DFT results

When NiAl (CsCl prototype), Σ3 (111)[1-10] symmetric tilt grain boundary, Co on Al site (most stable site, one solute atom per 0.57 nm²) is calculated with DFT-r2SCAN, the shortest Co-Ni distance from the solute is 2.32 Å, the shortest Co-Al distance from the solute is 2.80 Å, the Bader charge of the Co solute is 0.13 e, the Hirshfeld magnetic moment of the Co solute is 1.93 μB and the Voronoi volume of the Co solute is 11.5 Å³.